Task: estimate the r²SCAN+SOC result for SnMgNa2Br6 in No. 146.
Answer: effective mass of electrons 0.95 m_0

Q: What does r2SCAN give for ordered Cs0.5Rb0.5InBr3 in No. 8?
A: The effective mass of electrons is 1.22 m_0.

Task: estimate the rVV10 result for HfZrTiS6 in P312.
Answer: effective mass of electrons 0.71 m_0

Q: What does WC give for Sr2SiF8 in No. 12?
A: The effective mass of electrons is 0.56 m_0.

Task: estimate the r2SCAN result for ordered Cd0.75Mg0.25S0.5Se0.5 in No. 156.
Answer: effective mass of electrons 0.16 m_0

Task: estimate the mBJ result for ordered Al0.4In0.2Ga0.4As in No. 8.
Answer: effective mass of electrons 0.11 m_0

Task: estimate the r2SCAN result for Ga4InAlPAs5 in No. 25.
Answer: effective mass of electrons 0.07 m_0

Task: estimate the r2SCAN result for In2ScAg3Te6 in No. 5.
Answer: effective mass of electrons 0.29 m_0

Task: estimate the r²SCAN+SOC result for RhAl3S6 in R-3.
Answer: effective mass of electrons 0.71 m_0

Task: estimate the LDA result for ordered Ga0.75Al0.25P0.5Sb0.5 in No. 25 (remark: doubtful: the gap is so narrow that the bands may be inverted).
Answer: effective mass of electrons 0.15 m_0

Task: estimate the PBEsol result for AlYCO in No. 166.
Answer: effective mass of electrons 0.37 m_0

Task: estimate the r²SCAN+rVV10 result for Ag8SF6 in No. 148 (remark: doubtful: the gap is so narrow that the bands may be inverted).
Answer: effective mass of electrons 0.36 m_0

Task: estimate the r2SCAN result for Te2SeSO8 in No. 8.
Answer: effective mass of electrons 0.58 m_0

Q: What does PBEsol give for SrZnO2 in R-3m?
A: The effective mass of electrons is 0.52 m_0.

Q: What does LDA give for Sr2BaAs2 in No. 164?
A: The effective mass of electrons is 0.63 m_0.

Q: What does r2SCAN give for SnGaLiS4 in No. 82?
A: The effective mass of electrons is 0.42 m_0.